Bi2 Ge2 Se5 (space group P-3m1) by r2SCAN+rVV10 -> E_exf 19.0 meV Å⁻², exfoliation energy 30 meV atom⁻¹, monolayer ionization potential 5.62 eV
Nb2 S11 Tl4(001) surface (space group P-1), top layer S, then Tl by r2SCAN+rVV10 -> outward relaxation of surface S atoms relative to the slab center 0.04 Å
Er1 K1 Te2(0001) surface (space group R-3m), top layer a half-occupied layer of K, then Te, from the bulk band edges by r2SCAN+rVV10 (remark: 4f levels left out) -> E_vac − E_CBM 0.29 eV
Bi3 Ca2 Zn2 (space group C2/m) by r2SCAN+rVV10 -> N(E_F) with SOC 0.06 per eV per atom
Na5Pr4Si4O16F (space group I-4), interstitial H by HSE (remark: 4f levels left out) -> (+1/−1) thermodynamic transition level above the valence band edge 4.19 eV, (+1/−1) thermodynamic transition level below the conduction band edge 2.05 eV
MnSiO3 clinopyroxene(100) surface, top layer a half-occupied layer of Mn, then 2 O, from the bulk band edges by HSE -> VBM depth below vacuum 4.50 eV
Tl2TiO3 (space group Pnma), (101) surface, ending in Tl over Tl and O, from the bulk band edges by r²SCAN -> E_vac − E_CBM 2.46 eV
In2SnSe4 (space group C2/m), (20-1) surface, ending in Se over In, Se and Sn by r2SCAN+rVV10 -> outward relaxation of surface Se atoms relative to the slab center 0.14 Å
perovskite SrHfS3, Eu dopant on a Sr site by r2SCAN with HSE06 band edges -> unpaired-spin count for q = +1 6, unpaired-spin count for q = 0 7
orthorhombic Sr2Si(001) surface, top layer Sr, then Si, from the bulk band edges by HSE -> VBM depth below vacuum 2.53 eV
Co8Ge (space group I4/mmm), (100) surface, ending in Co over 2 Co by r²SCAN -> work function φ 4.58 eV
rock-salt SrS, H interstitial by r2SCAN+rVV10 with HSE06 band edges -> ZPL position for electron capture by a center of charge 0 1.73 eV, lattice reorganization energy λ (e⁻ capture, initial q = 0) 0.85 eV, mean phonon energy ħω for electron capture at q = 0 25 meV, HR factor S, lower limit (e⁻ capture, charge state 0) 34.2, classical NMP barrier (e⁻ capture, initial charge state 0) 0.23 eV, emission maximum assuming radiative electron capture by a center of charge 0 0.88 eV
K2Fe(SO4)2·6H2O (space group P21/c), (010) surface, ending in O over H by r2SCAN+U -> surface formation energy 0.33 J/m2
Eu1 Ge3 Rh1(001) surface (space group I4mm), top layer Eu, then Ge by r²SCAN -> work function φ 2.60 eV
I4 Nb1 O1 Tl1 (space group C2) by r2SCAN+rVV10 -> χ (monolayer) 5.37 eV, layer thickness between outermost atomic planes 3.94 Å, single-layer strain on separation from the parent crystal 0.0 %, interlayer d-spacing of the bulk 6.89 Å, minimum interatomic separation between neighbouring layers 4.05 Å
Sr3Pd2Sn4 (space group C2/m), (010) surface, ending in Sr3Pd2Sn4 over Sr3Pd2Sn4 by r²SCAN -> outward relaxation of surface Sr atoms relative to the slab center -0.04 Å, outward relaxation of surface Pd atoms relative to the slab center -0.35 Å
(In0.75Dy0.25)2O3 (space group Ia-3), random-alloy phase by r²SCAN -> mixing energy 26.0 meV atom⁻¹, ΔH_mix/[x(1 − x)] 0.346 eV per shared site, density 7.38 g cm⁻³, departure of the cell volume from Vegard's law (positive if larger) 0.2 %
Hf1 O6 Si2(100) surface (space group C2/c), top layer 2 O, then Si and O, from the bulk band edges by r²SCAN -> E_vac − E_CBM 2.56 eV
Bi2 O6 Se1 (space group Ccce) by r²SCAN -> minimum selenium–oxygen bond distance d_min 1.65 Å, minimum bismuth–oxygen bond distance d_min 2.32 Å
IrIn3 (space group Pnma), (100) surface, ending in In over Ir by r²SCAN -> outward relaxation of surface In atoms relative to the slab center -0.26 Å
Cu1 La1 O1 S1 (space group P4/nmm), O vacancy by r2SCAN with HSE06 band edges (remark: further charges may be stable) -> ZPL position for electron capture by a center of charge +2 1.58 eV, lattice reorganization energy λ (e⁻ capture, initial q = +2) 0.61 eV, mean phonon energy ħω for electron capture at q = +2 34 meV, HR factor S, lower limit (e⁻ capture, charge state +2) 17.8, classical NMP barrier (e⁻ capture, initial charge state +2) 0.38 eV, emission maximum assuming radiative electron capture by a center of charge +2 0.97 eV
GaN, Ga migration by the vacancy mechanism, wurtzite, charge -3 by CCSD(T) embedded in RPA+ (remark: not checked against measurements) -> migration barrier for a nearest-neighbor hop of 3.18 Å 2.31 eV
monoclinic SrC2(10-1) surface, top layer C, then Sr, from the bulk band edges by r²SCAN -> VBM depth below vacuum 5.22 eV
Ge0.857Pb0.143Te (space group R3m), random-alloy phase by HSE -> theoretical direct band gap 1.10 eV, theoretical band gap bowing parameter -0.38 eV